{"compound": "C18H16BrNO4", "space_group": "P21", "method": "r2SCAN+rVV10", "electron effective mass for density of states calculations [mₑ]": 13, "conduction band effective density of states Nc at 300 K [cm^-3]": 1.2e+21, "splitting between the lowest and second-lowest conduction bands [eV]": 0.00, "valence-band hole effective mass [mₑ]": 26, "mdh* [mₑ]": 19, "VB effective density of states at 300 K [cm^-3]": 2.1e+21}
{"compound": "Ag3Cs3Sb2", "space_group": "R-3m", "method": "r2SCAN+rVV10", "electron effective mass for density of states calculations [mₑ]": 0.43, "conduction band effective density of states Nc at 300 K [cm^-3]": 7.1e+18, "splitting between the lowest and second-lowest conduction bands [eV]": 0.31, "valence-band hole effective mass [mₑ]": 0.89, "mdh* [mₑ]": 3.3, "VB effective density of states at 300 K [cm^-3]": 1.5e+20}
{"compound": "C18H10Br2N2O4", "space_group": "P2_1/c", "method": "r2SCAN+rVV10", "electron effective mass for density of states calculations [mₑ]": 8.2, "conduction band effective density of states Nc at 300 K [cm^-3]": 5.9e+20, "splitting between the lowest and second-lowest conduction bands [eV]": 0.00, "valence-band hole effective mass [mₑ]": 4.4, "mdh* [mₑ]": 7.8, "VB effective density of states at 300 K [cm^-3]": 5.5e+20}
{"compound": "HgLaRbS3", "space_group": "Cmcm", "method": "r2SCAN+rVV10", "electron effective mass for density of states calculations [mₑ]": 0.35, "conduction band effective density of states Nc at 300 K [cm^-3]": 5.3e+18, "splitting between the lowest and second-lowest conduction bands [eV]": 0.78, "valence-band hole effective mass [mₑ]": 1.8, "mdh* [mₑ]": 2.7, "VB effective density of states at 300 K [cm^-3]": 1.1e+20}
{"compound": "C30H38N6O4", "space_group": "P-1", "method": "r2SCAN+rVV10", "electron effective mass for density of states calculations [mₑ]": 11, "conduction band effective density of states Nc at 300 K [cm^-3]": 9.5e+20, "splitting between the lowest and second-lowest conduction bands [eV]": 0.00, "valence-band hole effective mass [mₑ]": 22, "mdh* [mₑ]": 8.8, "VB effective density of states at 300 K [cm^-3]": 6.5e+20}
{"compound": "C4H6Cl2N2OV", "space_group": "P-1", "method": "r2SCAN+rVV10", "electron effective mass for density of states calculations [mₑ]": 11, "conduction band effective density of states Nc at 300 K [cm^-3]": 8.9e+20, "CB1–CB2 separation within the CBM spin channel [eV]": 0.00, "ΔE from CBM to opposite-spin CBM [eV]": 0.10, "valence-band hole effective mass [mₑ]": 14, "mdh* [mₑ]": 9.9}
{"compound": "VBeRbSe3", "space_group": "Cmcm", "method": "r²SCAN", "electron effective mass for density of states calculations [mₑ]": 2.8, "conduction band effective density of states Nc at 300 K [cm^-3]": 1.2e+20, "CB1–CB2 separation within the CBM spin channel [eV]": 0.00, "valence-band hole effective mass [mₑ]": 0.97, "mdh* [mₑ]": 2.6, "VB effective density of states at 300 K [cm^-3]": 1.1e+20}
{"compound": "K4Nb2OS10", "space_group": "Pca21", "method": "r2SCAN+rVV10", "electron effective mass for density of states calculations [mₑ]": 3.7, "conduction band effective density of states Nc at 300 K [cm^-3]": 1.8e+20, "splitting between the lowest and second-lowest conduction bands [eV]": 0.00, "valence-band hole effective mass [mₑ]": 5.9, "mdh* [mₑ]": 6.9, "VB effective density of states at 300 K [cm^-3]": 4.5e+20}
{"compound": "ZnBa3Si2", "space_group": "P2_1/c", "method": "r²SCAN", "electron effective mass for density of states calculations [mₑ]": 4.6, "conduction band effective density of states Nc at 300 K [cm^-3]": 2.5e+20, "splitting between the lowest and second-lowest conduction bands [eV]": 0.00, "valence-band hole effective mass [mₑ]": 1.6, "mdh* [mₑ]": 1.9, "VB effective density of states at 300 K [cm^-3]": 6.3e+19}
{"compound": "NpFr2Cl6", "space_group": "Fm-3m", "method": "r2SCAN+rVV10", "electron effective mass for density of states calculations [mₑ]": 8.2, "conduction band effective density of states Nc at 300 K [cm^-3]": 5.9e+20, "CB1–CB2 separation within the CBM spin channel [eV]": 0.00, "ΔE from CBM to opposite-spin CBM [eV]": 0.49, "valence-band hole effective mass [mₑ]": 20, "mdh* [mₑ]": 12}
{"compound": "C7H17NO7S", "space_group": "P-1", "method": "r2SCAN+rVV10", "electron effective mass for density of states calculations [mₑ]": 1.1, "conduction band effective density of states Nc at 300 K [cm^-3]": 2.9e+19, "splitting between the lowest and second-lowest conduction bands [eV]": 0.56, "mdh* [mₑ]": 22, "VB effective density of states at 300 K [cm^-3]": 2.5e+21, "energy separation between the two highest valence bands [eV]": 0.23}
{"compound": "TlAcO3", "space_group": "P21/m", "method": "r²SCAN", "electron effective mass for density of states calculations [mₑ]": 0.43, "conduction band effective density of states Nc at 300 K [cm^-3]": 7e+18, "splitting between the lowest and second-lowest conduction bands [eV]": 1.68, "valence-band hole effective mass [mₑ]": 2.9, "mdh* [mₑ]": 6.4, "VB effective density of states at 300 K [cm^-3]": 4e+20}
{"compound": "BeAg2Br4", "space_group": "I-42m", "method": "r2SCAN+rVV10", "electron effective mass for density of states calculations [mₑ]": 0.31, "conduction band effective density of states Nc at 300 K [cm^-3]": 4.4e+18, "splitting between the lowest and second-lowest conduction bands [eV]": 2.56, "valence-band hole effective mass [mₑ]": 1.8, "mdh* [mₑ]": 2.7, "VB effective density of states at 300 K [cm^-3]": 1.1e+20}
{"compound": "NbNaF5", "space_group": "C2/c", "method": "r²SCAN", "electron effective mass for density of states calculations [mₑ]": 8.6, "conduction band effective density of states Nc at 300 K [cm^-3]": 6.4e+20, "CB1–CB2 separation within the CBM spin channel [eV]": 0.28, "ΔE from CBM to opposite-spin CBM [eV]": 0.48, "valence-band hole effective mass [mₑ]": 18, "mdh* [mₑ]": 21}
{"compound": "Fe(BF4)2", "space_group": "C2/m", "method": "r2SCAN+U+rVV10", "electron effective mass for density of states calculations [mₑ]": 37, "conduction band effective density of states Nc at 300 K [cm^-3]": 5.6e+21, "CB1–CB2 separation within the CBM spin channel [eV]": 0.50, "mdh* [mₑ]": 36, "VB effective density of states at 300 K [cm^-3]": 5.5e+21, "spacing between the uppermost valence band and the next one of like spin [eV]": 1.93}
{"compound": "Na4Ce3PmS8", "space_group": "R-3m", "method": "r²SCAN", "electron effective mass for density of states calculations [mₑ]": 1.2, "conduction band effective density of states Nc at 300 K [cm^-3]": 3.2e+19, "CB1–CB2 separation within the CBM spin channel [eV]": 0.00, "ΔE from CBM to opposite-spin CBM [eV]": 0.13, "mdh* [mₑ]": 24, "VB effective density of states at 300 K [cm^-3]": 2.9e+21}
{"compound": "Sr2GeAs2", "space_group": "P21/c", "method": "r2SCAN+rVV10", "electron effective mass for density of states calculations [mₑ]": 1.0, "conduction band effective density of states Nc at 300 K [cm^-3]": 2.6e+19, "splitting between the lowest and second-lowest conduction bands [eV]": 0.21, "valence-band hole effective mass [mₑ]": 1.2, "mdh* [mₑ]": 2.0, "VB effective density of states at 300 K [cm^-3]": 6.8e+19}
{"compound": "NbCuK2S4", "space_group": "Fddd", "method": "r2SCAN+rVV10", "electron effective mass for density of states calculations [mₑ]": 3.3, "conduction band effective density of states Nc at 300 K [cm^-3]": 1.5e+20, "splitting between the lowest and second-lowest conduction bands [eV]": 0.00, "valence-band hole effective mass [mₑ]": 2.5, "mdh* [mₑ]": 6.6, "VB effective density of states at 300 K [cm^-3]": 4.2e+20}
{"compound": "InAuZr", "space_group": "F-43m", "method": "r²SCAN", "electron effective mass for density of states calculations [mₑ]": 1.1, "conduction band effective density of states Nc at 300 K [cm^-3]": 3e+19, "splitting between the lowest and second-lowest conduction bands [eV]": 0.99, "valence-band hole effective mass [mₑ]": 1.1, "mdh* [mₑ]": 4.7, "VB effective density of states at 300 K [cm^-3]": 2.6e+20}
{"compound": "NiK6Cl8", "space_group": "Fm-3m", "method": "r2SCAN+U+rVV10", "electron effective mass for density of states calculations [mₑ]": 5.5, "conduction band effective density of states Nc at 300 K [cm^-3]": 3.2e+20, "CB1–CB2 separation within the CBM spin channel [eV]": 0.00, "ΔE from CBM to opposite-spin CBM [eV]": 1.23, "valence-band hole effective mass [mₑ]": 19, "mdh* [mₑ]": 11}
{"compound": "Mg6NiMnO8", "space_group": "P4/mmm", "method": "r2SCAN+U", "electron effective mass for density of states calculations [mₑ]": 4.5, "conduction band effective density of states Nc at 300 K [cm^-3]": 2.4e+20, "CB1–CB2 separation within the CBM spin channel [eV]": 0.28, "valence-band hole effective mass [mₑ]": 2.7, "mdh* [mₑ]": 6.1, "VB effective density of states at 300 K [cm^-3]": 3.8e+20}
{"compound": "ZnGdKTe3", "space_group": "Cmcm", "method": "r2SCAN+rVV10", "electron effective mass for density of states calculations [mₑ]": 1.7, "conduction band effective density of states Nc at 300 K [cm^-3]": 5.8e+19, "CB1–CB2 separation within the CBM spin channel [eV]": 0.02, "valence-band hole effective mass [mₑ]": 0.51, "mdh* [mₑ]": 0.88, "VB effective density of states at 300 K [cm^-3]": 2.1e+19}
{"compound": "defect chalcopyrite In2HgTe4", "method": "r2SCAN+rVV10", "electron effective mass for density of states calculations [mₑ]": 0.11, "conduction band effective density of states Nc at 300 K [cm^-3]": 8.9e+17, "splitting between the lowest and second-lowest conduction bands [eV]": 0.69, "valence-band hole effective mass [mₑ]": 0.46, "mdh* [mₑ]": 1.0, "VB effective density of states at 300 K [cm^-3]": 2.6e+19}
{"compound": "PaAg2Tl2Se4", "space_group": "C2/m", "method": "r2SCAN+rVV10", "electron effective mass for density of states calculations [mₑ]": 0.34, "conduction band effective density of states Nc at 300 K [cm^-3]": 5e+18, "CB1–CB2 separation within the CBM spin channel [eV]": 0.44, "mdh* [mₑ]": 18, "VB effective density of states at 300 K [cm^-3]": 1.8e+21, "spacing between the uppermost valence band and the next one of like spin [eV]": 0.93}
{"compound": "Ni4Bi3LaO12", "space_group": "P1", "method": "r2SCAN+U", "electron effective mass for density of states calculations [mₑ]": 7.0, "conduction band effective density of states Nc at 300 K [cm^-3]": 4.6e+20, "CB1–CB2 separation within the CBM spin channel [eV]": 0.06, "ΔE from CBM to opposite-spin CBM [eV]": 0.01, "valence-band hole effective mass [mₑ]": 7.7, "mdh* [mₑ]": 8.0}
{"compound": "NaHfO5As", "space_group": "C2/c", "method": "r²SCAN", "electron effective mass for density of states calculations [mₑ]": 0.51, "conduction band effective density of states Nc at 300 K [cm^-3]": 9e+18, "splitting between the lowest and second-lowest conduction bands [eV]": 1.41, "valence-band hole effective mass [mₑ]": 0.90, "mdh* [mₑ]": 8.5, "VB effective density of states at 300 K [cm^-3]": 6.2e+20}
{"compound": "Mn2Ba4O7", "space_group": "Cmce", "method": "r2SCAN+U", "electron effective mass for density of states calculations [mₑ]": 4.4, "conduction band effective density of states Nc at 300 K [cm^-3]": 2.3e+20, "CB1–CB2 separation within the CBM spin channel [eV]": 0.00, "valence-band hole effective mass [mₑ]": 3.7, "mdh* [mₑ]": 6.9, "VB effective density of states at 300 K [cm^-3]": 4.5e+20}
{"compound": "Co2CeCsCl8", "space_group": "R-3", "method": "r2SCAN+U+rVV10", "electron effective mass for density of states calculations [mₑ]": 28, "conduction band effective density of states Nc at 300 K [cm^-3]": 3.7e+21, "CB1–CB2 separation within the CBM spin channel [eV]": 0.00, "ΔE from CBM to opposite-spin CBM [eV]": 0.44, "mdh* [mₑ]": 23, "VB effective density of states at 300 K [cm^-3]": 2.8e+21}
{"compound": "InCu2KCl8", "space_group": "P-1", "method": "r2SCAN+rVV10", "electron effective mass for density of states calculations [mₑ]": 12, "conduction band effective density of states Nc at 300 K [cm^-3]": 1.1e+21, "CB1–CB2 separation within the CBM spin channel [eV]": 0.00, "valence-band hole effective mass [mₑ]": 5.9, "mdh* [mₑ]": 9.8, "VB effective density of states at 300 K [cm^-3]": 7.7e+20}
{"compound": "FeCl3", "space_group": "P312", "method": "r2SCAN+U+rVV10", "electron effective mass for density of states calculations [mₑ]": 20, "conduction band effective density of states Nc at 300 K [cm^-3]": 2.3e+21, "CB1–CB2 separation within the CBM spin channel [eV]": 0.00, "valence-band hole effective mass [mₑ]": 5.4, "mdh* [mₑ]": 9.4, "VB effective density of states at 300 K [cm^-3]": 7.2e+20}
{"compound": "18H-SiC", "method": "r²SCAN", "electron effective mass for density of states calculations [mₑ]": 1.0, "conduction band effective density of states Nc at 300 K [cm^-3]": 2.7e+19, "splitting between the lowest and second-lowest conduction bands [eV]": 0.10, "valence-band hole effective mass [mₑ]": 1.7, "mdh* [mₑ]": 2.1, "VB effective density of states at 300 K [cm^-3]": 7.7e+19, "experimental value": "SiC (phase not stated): hole mass 1 m_e"}
{"compound": "ZnNa2H4", "space_group": "Pnma", "method": "r²SCAN", "electron effective mass for density of states calculations [mₑ]": 0.73, "conduction band effective density of states Nc at 300 K [cm^-3]": 1.6e+19, "splitting between the lowest and second-lowest conduction bands [eV]": 0.39, "valence-band hole effective mass [mₑ]": 2.2, "mdh* [mₑ]": 3.4, "VB effective density of states at 300 K [cm^-3]": 1.6e+20}